DFT results

InB2NSb2 (space group Cm, monoclinic) by DFT-r2SCAN => formation energy per atom 0.19 eV atom⁻¹